[BLYP] Al3N2P (space group P3m1), C substituting for N (site 4 of 4), 25% C: N(E) within ~0.4 eV of EF = 0.133 states/eV per atom
[r²SCAN] Sn2Si2CGe3 (space group #25), gallium replacing tin (Ga_Sn) (next to 2 C), 25% Ga substitution: N(E) within ~0.4 eV of EF = 0.139 states/eV per atom
[PBE+D3(BJ)] MoTaS2Se2 (space group #187), chlorine replacing sulfur (Cl_S), 1 in every 8 substituted: N(E) within ~0.4 eV of EF = 0.295 states/eV per atom
[GGA-PBE] Li2MgAg4Zn (space group #12): N(E) within ~0.4 eV of EF = 0.303 states/eV per atom
[GGA-PBEsol] Ag3PdZn4 (space group #166): N(E) within ~0.4 eV of EF = 0.268 states/eV per atom, ΔE_mix vs. R-3m AgZn and R-3m PdZn = -10.63 meV/atom
[TPSS] CuAu-type NaBi (remark: doubtful): N(E) within ~0.4 eV of EF = 0.383 states/eV per atom
[GGA-PBEsol] AuAg3 (space group #187), neutral gold on the silver site (Au_Ag) (next to 12 Ag), periodic cell with 36 atoms: N(E) within ~0.4 eV of EF = 0.310 states/eV per atom
[GGA-PBEsol] CeMo2CSi2 (space group Cmmm), under +1% of biaxial strain in the (110) plane (on the ordered crystal's own axes): N(E) within ~0.4 eV of EF = 1.003 states/eV per atom
[r²SCAN] PaPt3 (space group #194), zirconium replacing protactinium (Zr_Pa), 1 in every 6 substituted: N(E) within ~0.4 eV of EF = 0.456 states/eV per atom
[r²SCAN] ZrNbCN (space group #160), sulfur replacing nitrogen (S_N), 25% S substitution: N(E) within ~0.4 eV of EF = 0.226 states/eV per atom
[vdW-DF-cx] AlBNSb (space group #187) (remark: doubtful): N(E) within ~0.4 eV of EF = 0.096 states/eV per atom
[GGA-PBE] Co3NiSi8 (space group #221), indium replacing silicon (In_Si), 1 in every 16 substituted: N(E) within ~0.4 eV of EF = 0.316 states/eV per atom